Task: estimate the PBEsol result for CrB₄ in Immm (+1% biaxial strain in the (010) plane).
Answer: density of states within about 0.2 eV of the Fermi level 0.107 states/eV per atom, energy relative to the unstrained cell 3.346 meV/atom and mean in-plane stress, positive in tension 7.766 GPa

Task: estimate the optB88-vdW result for CuSnO₂ in P4mm (-0.5% biaxial strain in the (001) plane) (remark: doubtful).
Answer: density of states within about 0.2 eV of the Fermi level 0.274 states/eV per atom

Task: estimate the LDA (VWN) result for Mn2AgZn in P4/mmm (remark: not the ground state).
Answer: density of states within about 0.2 eV of the Fermi level 0.942 states/eV per atom, mean Fermi velocity 3.232 10⁵ m/s, spin polarisation near the Fermi level -68.34 % and largest spin moment on one atom 3.331 μB

Q: What does PBE give for PbCuPF in P4/mmm?
A: The density of states within about 0.2 eV of the Fermi level is 0.225 states/eV per atom and the mean Fermi velocity is 9.548 10⁵ m/s.

Q: What does r2SCAN give for Fe₄Co₅Ni in P4/mmm (-3% uniaxial strain along [100])?
A: The density of states within about 0.2 eV of the Fermi level is 0.502 states/eV per atom, the spin polarisation near the Fermi level is -46.33 %, the largest spin moment on one atom is 2.978 μB, the energy relative to the unstrained cell is 6.532 meV/atom and the uniaxial stress, positive in tension is -5.677 GPa.

Q: What does r2SCAN give for VWO₅ in Amm2?
A: The density of states within about 0.2 eV of the Fermi level is 0.217 states/eV per atom, the spin polarisation near the Fermi level is 84.98 % and the largest spin moment on one atom is 0.716 μB.

Task: estimate the LDA result for Zn4Te3Se in Pm-3m.
Answer: density of states within about 0.2 eV of the Fermi level 0.431 states/eV per atom

Q: What does SCAN give for Fe₂Pt₃Ni₃ in Pmm2 (+0.8% biaxial strain in the (001) plane)?
A: The density of states within about 0.2 eV of the Fermi level is 0.523 states/eV per atom, the spin polarisation near the Fermi level is -45.72 % and the largest spin moment on one atom is 3.383 μB.

Task: estimate the PBE result for PtAl₄ in Ccce.
Answer: density of states within about 0.2 eV of the Fermi level 0.369 states/eV per atom

Q: What does LDA give for ZrHfN₂ in Pmmn (-1.5% uniaxial strain along [010])?
A: The density of states within about 0.2 eV of the Fermi level is 0.255 states/eV per atom.

Q: What does LDA give for CdScGaC2 in P-4m2 (remark: doubtful)?
A: The density of states within about 0.2 eV of the Fermi level is 0.045 states/eV per atom.

Q: What does PBEsol give for HfMoRu₂N₂ in P4mm?
A: The density of states within about 0.2 eV of the Fermi level is 0.762 states/eV per atom.